the reaction IrF6(g) + 3/2 SiH4(g) → Ir(s) + 3/2 SiF4(g) + 3 H2(g) by optB88-vdW//rev-vdW-DF2 (remark: this method missed its lab check, putting depositions too far uphill) => E_elec(products) − E_elec(reactants) -13.63 eV, reaction Gibbs energy at 200 °C with all gaseous species at partial pressures of 1 bar -14.70 eV, reaction Gibbs energy at 300 °C with all gaseous species at partial pressures of 1 bar -14.91 eV, reaction Gibbs energy at 400 °C with all gaseous species at partial pressures of 1 bar -15.12 eV
the reaction Ni(acac)2(g) + 2 SiH3Cl(g) → NiSi2(s) + 2 CH3C(O)CHCCH2(g) + H2(g) + 2 HCl(g) + 2 H2O(g), acac: acetylacetonate by optB88-vdW//rev-vdW-DF2 (remark: this method missed its lab check, putting depositions too far uphill) => E_elec(products) − E_elec(reactants) 3.97 eV, reaction Gibbs energy at 200 °C with all gaseous species at partial pressures of 1 bar 0.82 eV, reaction Gibbs energy at 300 °C with all gaseous species at partial pressures of 1 bar 0.20 eV, reaction Gibbs energy at 400 °C with all gaseous species at partial pressures of 1 bar -0.42 eV
reaction 2 MoOF4(g) + 3/2 CH3OH(g) → Mo(s) + MoO2F2(g) + 3/2 CO(g) + 6 HF(g) by RPBE//rev-vdW-DF2 (remark: this method missed its lab check, putting depositions too far uphill) => E_elec(products) − E_elec(reactants) 3.95 eV, reaction Gibbs energy at 200 °C with all gaseous species at partial pressures of 1 bar 0.35 eV, reaction Gibbs energy at 300 °C with all gaseous species at partial pressures of 1 bar -0.34 eV, reaction Gibbs energy at 400 °C with all gaseous species at partial pressures of 1 bar -1.03 eV
deposition of solid Rh from Rh(CH₂CHCH₂)(CO)₂ vapor and 1/4 equiv of gaseous H₂O with 11/12 CH₃CHCH₂ and 9/4 CO as gaseous byproducts by rev-vdW-DF2 (remark: this method missed its lab check, putting depositions too far uphill) => E_elec(products) − E_elec(reactants) 1.11 eV, reaction Gibbs energy at 200 °C with all gaseous species at partial pressures of 1 bar -0.30 eV, reaction Gibbs energy at 300 °C with all gaseous species at partial pressures of 1 bar -0.57 eV, reaction Gibbs energy at 400 °C with all gaseous species at partial pressures of 1 bar -0.83 eV
reaction Ti(N(CH3)2)3Cp(g) + 2 SiH3CH3(g) → TiSi2(s) + 7/5 CpH(g) + 3 CH3NCH2(g) + 29/5 H2(g) by optB88-vdW//rev-vdW-DF2 (remark: this method missed its lab check, putting depositions too far uphill) => E_elec(products) − E_elec(reactants) 6.29 eV, reaction Gibbs energy at 200 °C with all gaseous species at partial pressures of 1 bar 0.97 eV, reaction Gibbs energy at 300 °C with all gaseous species at partial pressures of 1 bar 0.05 eV, reaction Gibbs energy at 400 °C with all gaseous species at partial pressures of 1 bar -0.87 eV
reaction Ru(Me-amd)2(CO)2(g) + 4 O2(g) → Ru(s) + 4 CO2(g) + 4 HCN(g) + 2 CO(g) + 7 H2(g), Me-amd: N,N'-dimethylacetamidinate by rev-vdW-DF2 (remark: this method missed its lab check, putting depositions too far uphill) => E_elec(products) − E_elec(reactants) -6.27 eV, reaction Gibbs energy at 200 °C with all gaseous species at partial pressures of 1 bar -15.58 eV, reaction Gibbs energy at 300 °C with all gaseous species at partial pressures of 1 bar -17.16 eV, reaction Gibbs energy at 400 °C with all gaseous species at partial pressures of 1 bar -18.75 eV
reaction Rh(C2H4)2Cp(g) + 2 Al(CH3)3(g) → RhAl(s) + AlCp(g) + 3/2 CH2CHCCH(g) + 2 C2H4(g) + 6 H2(g) by r²SCAN+rVV10//rev-vdW-DF2 (remark: this method missed its lab check, putting depositions too far uphill) => E_elec(products) − E_elec(reactants) 6.23 eV, reaction Gibbs energy at 200 °C with all gaseous species at partial pressures of 1 bar 0.89 eV, reaction Gibbs energy at 300 °C with all gaseous species at partial pressures of 1 bar 0.01 eV, reaction Gibbs energy at 400 °C with all gaseous species at partial pressures of 1 bar -0.88 eV
reaction Co(acac)2(g) + 2 SiH2I2(g) → CoSi2(s) + 2 CH3CCH(g) + 2 HCHO(g) + 2 CO(g) + H2(g) + 4 HI(g), acac: acetylacetonate by r²SCAN+rVV10//rev-vdW-DF2 (remark: this method missed its lab check, putting depositions too far uphill) => E_elec(products) − E_elec(reactants) 10.79 eV, reaction Gibbs energy at 200 °C with all gaseous species at partial pressures of 1 bar 4.23 eV, reaction Gibbs energy at 300 °C with all gaseous species at partial pressures of 1 bar 3.05 eV, reaction Gibbs energy at 400 °C with all gaseous species at partial pressures of 1 bar 1.87 eV
reaction Ti(CH3)Cl3(g) + [AlCl3]2(g) + 7/2 H2(g) → TiAl(s) + Al(CH3)Cl2(g) + 7 HCl(g) by rev-vdW-DF2 (remark: this method missed its lab check, putting depositions too far uphill) => E_elec(products) − E_elec(reactants) 7.84 eV, reaction Gibbs energy at 200 °C with all gaseous species at partial pressures of 1 bar 6.03 eV, reaction Gibbs energy at 300 °C with all gaseous species at partial pressures of 1 bar 5.65 eV, reaction Gibbs energy at 400 °C with all gaseous species at partial pressures of 1 bar 5.28 eV
NbSi₂(s) formation via NbF₅(g) + 13/4 SiH₄(g) → NbSi₂(s) + 5/4 SiF₄(g) + 13/2 H₂(g) by RPBE//rev-vdW-DF2 (remark: this method missed its lab check, putting depositions too far uphill) => E_elec(products) − E_elec(reactants) -2.74 eV, reaction Gibbs energy at 200 °C with all gaseous species at partial pressures of 1 bar -4.39 eV, reaction Gibbs energy at 300 °C with all gaseous species at partial pressures of 1 bar -4.70 eV, reaction Gibbs energy at 400 °C with all gaseous species at partial pressures of 1 bar -5.02 eV
reaction Co(CO)3(NO)(g) → Co(s) + 3 CO(g) + NO(g) by r²SCAN+rVV10//rev-vdW-DF2 (remark: this method missed its lab check, putting depositions too far uphill) => E_elec(products) − E_elec(reactants) 3.62 eV, reaction Gibbs energy at 200 °C with all gaseous species at partial pressures of 1 bar 1.41 eV, reaction Gibbs energy at 300 °C with all gaseous species at partial pressures of 1 bar 1.00 eV, reaction Gibbs energy at 400 °C with all gaseous species at partial pressures of 1 bar 0.59 eV